Computed values

Compound	Space group	System	Method	Remark	Result
Al₃Ru₂	#139	aluminum atoms randomly occupying ruthenium lattice sites, 8% of Ru sites, equivalent to 3.0 per 100 total lattice sites, no thermal vibrations, isotropic average	PBEsol + Kubo-Greenwood	not checked against measurements; over 15% unsure, as the sampled cells differ	ρ_0 101 μΩ-cm; specific residual resistivity of the defects ρ_0/c 34 μΩ cm per % of sites
isolated neutral Ti–Mn atom pair	-	lowest state found, referenced to the free atoms	scalar-relativistic Hartree-Fock	not checked against measurements	pair interaction energy at an interatomic distance of 0.2 Å 10305.0 eV; pair interaction energy at an interatomic distance of 0.25 Å 6368.3 eV; pair interaction energy at an interatomic distance of 0.3 Å 4081.8 eV; pair interaction energy at an interatomic distance of 0.35 Å 2732.1 eV; pair interaction energy at an interatomic distance of 0.4 Å 1911.1 eV; pair interaction energy at an interatomic distance of 0.45 Å 1391.7 eV
(001)-oriented ferroelectric PbTiO₃ film (P4mm) sandwiched between short-circuited TiN(001) electrodes	-	17 cation planes thick, ending in PbO, rock-salt TiN strained to fit the film, abrupt single-domain model, planes counted from the interface that the polarization points away from	r2SCAN+rVV10	not checked against measurements; the electrode is strained by up to 8.1%	cation ⟨q_Bader⟩ in cation layer 7 1.42 e; cation ⟨q_Bader⟩ in cation layer 8 2.28 e; cation ⟨q_Bader⟩ in cation layer 9 1.43 e; cation ⟨q_Bader⟩ in cation layer 10 2.28 e; cation ⟨q_Bader⟩ in cation layer 11 1.43 e; cation ⟨q_Bader⟩ in cation layer 12 2.28 e
gas-phase reaction Sn(NCO)4 → Sn(NCO)3 + NCO	-	-	a collision-limit estimate on CCSD(T)//PBE0-D3(BJ)	not checked against measurements	log10 k_∞ (s⁻¹), upper bound, 200 °C -21.2; log10 k_∞ (s⁻¹), upper bound, 300 °C -14.4; log10 k_∞ (s⁻¹), upper bound, 400 °C -9.5
a-HfO₂ with 6.7 F/nm²	-	reaction F* + BuSH → SBu* + HF (BuSH = butanethiol), 1.19 nm² periodic slab, gas held at 10 Pa	transition-state theory on r2SCAN+rVV10	not checked against measurements; one patch of a glass that a learned potential made; other bonds change too; the slab has a lower form	activation energy from the local Arrhenius slope for gaseous product desorption at 250 °C 1.18 eV; log10(A_des / s⁻¹) for the gaseous product at 250 °C 16.2; decadic logarithm of the rate constant for release of the gaseous product from the surface in s⁻¹ at 250 °C 4.8
the reaction Rh(EtCp)(cod)* + H* → Rh(cod)* + EtCpH* on Rh(211)	-	EtCpH: 1-ethylcyclopentadiene, cod: 1,5-cyclooctadiene	harmonic transition-state theory on rev-vdW-DF2	this method missed its lab check on barriers; the barrier may be far too high, as the path may not begin at the reactant's lowest pose; only an estimate, as no saddle converged	log10 of the forward rate constant in site⁻¹ s⁻¹ at 200 °C and unit coverages -0.5; log10 of the forward rate constant in site⁻¹ s⁻¹ at 300 °C and unit coverages 2.2; log10 of the forward rate constant in site⁻¹ s⁻¹ at 400 °C and unit coverages 4.0; log10 of the reverse rate constant in s⁻¹ at 300 °C, per site at unit coverages -9.1
sinoite (Si₂N₂O)	-	B-vacancy pair (BSi–VN), q = 0	r2SCAN meta-GGA	such values missed their lab check	initial-state N 1s core-level shift ΔE_B with respect to the perfect crystal for the atom at 3.6 Å from the defect centre 0.01 eV; initial-state O 1s core-level shift ΔE_B with respect to the perfect crystal for the atom at 3.6 Å from the defect centre 0.02 eV; initial-state N 1s core-level shift ΔE_B with respect to the perfect crystal for the atom at 3.8 Å from the defect centre -0.11 eV; initial-state Si 2p core-level shift ΔE_B with respect to the perfect crystal for the atom at 4.2 Å from the defect centre -0.17 eV; initial-state N 1s core-level shift ΔE_B with respect to the perfect crystal for the atom at 4.4 Å from the defect centre 0.12 eV
4H polytype of SiC (P6₃mc) with aluminum substituted for 6.25% of its silicon atoms (3.0×10²¹ dopants per cm³)	-	r2SCAN cell dimensions of the dopant-free crystal, periodic neutral dopants, h site 4-fold coordinated by C, local point group 3m, spin-orbit effects excluded	r2SCAN meta-GGA	not checked against measurements; another form is close in energy, and other methods may prefer it; the Fermi level is uncertain	hole Fermi energy measured down from the top of the valence band 0.267 eV; Fermi level position below the conduction band minimum 2.792 eV